The (110) surface plane of Sc5Co4Pd intermetallic in P4/mmm (8.7 Å film) was studied in EV93, where its near-Fermi-level density of states (DOS, window half-width ≈ 0.2 eV) equals 0.896 states/eV per atom.

A film, in (110) orientation, of LaScAgGa intermetallic (about 13 Å thick, with In for the outermost Ga) was studied in r²SCAN, where its near-Fermi-level density of states (DOS, window half-width ≈ 0.2 eV) equals 0.760 states/eV per atom.

Within SG4, ScAg2Zn intermetallic in Cmcm is found to have a near-Fermi-level density of states (DOS, window half-width ≈ 0.2 eV) of 0.596 states/eV per atom.

The (110) surface of IrRhZnAl in F-43m (8.4 Å film) was studied in r²SCAN (remark: doubtful), where its near-Fermi-level density of states (DOS, window half-width ≈ 0.2 eV) equals 0.488 states/eV per atom.

A (111) film of VRu3 (about 9 Å thick, with Ir for the outermost Ru) was studied in LDA (remark: doubtful), where its near-Fermi-level density of states (DOS, window half-width ≈ 0.2 eV) equals 1.080 states/eV per atom.

MgBi2 in C2/m was studied in r²SCAN, where its near-Fermi-level density of states (DOS, window half-width ≈ 0.2 eV) equals 0.375 states/eV per atom.

The (11-20) surface of MoRuIrO6 in P3m1 (6.9 Å film) was studied in r²SCAN (remark: doubtful), where its near-Fermi-level density of states (DOS, window half-width ≈ 0.2 eV) equals 0.108 states/eV per atom, its spin polarisation near the Fermi level equals 88.93 % and its largest local spin magnetic moment μ_spin equals 1.207 Bohr magnetons.

Ta2Cr in I4/mmm was studied in PBEsol, where its near-Fermi-level density of states (DOS, window half-width ≈ 0.2 eV) equals 1.138 states/eV per atom, its Fermi-surface average of vF equals 3.915 10⁵ m/s, its polycrystalline shear modulus in the Voigt-Reuss-Hill approximation equals 46.39 GPa, its isotropic Young's modulus in the Voigt–Reuss–Hill (VRH) scheme equals 130.2 GPa, its C11 equals 347.1 GPa and its C12 equals 155.9 GPa.

The (001) surface plane of Pt5PdCu6 intermetallic in P2/m (13.0 Å film) was studied in HSE06, where its near-Fermi-level density of states (DOS, window half-width ≈ 0.2 eV) equals 0.392 states/eV per atom.

Within PBEsol, the (110) surface plane of zirconium titanium nitride (Zr4TiN5) in I4/m (15.1 Å film) is found to have a near-Fermi-level density of states (DOS, window half-width ≈ 0.2 eV) of 0.397 states/eV per atom.

Within optB88-vdW, a film, in (110) orientation, of Hf2RhZn intermetallic (about 9 Å thick, with Au for the outermost Rh) is found to have a near-Fermi-level density of states (DOS, window half-width ≈ 0.2 eV) of 0.980 states/eV per atom.

The (001) surface plane of hafnium vanadium carbide (Hf2V2C3) in C2/m (10.0 Å film) was studied in HISS, where its near-Fermi-level density of states (DOS, window half-width ≈ 0.2 eV) equals 0.184 states/eV per atom, its spin polarisation near the Fermi level equals 41.56 % and its largest local spin magnetic moment μ_spin equals 1.336 Bohr magnetons.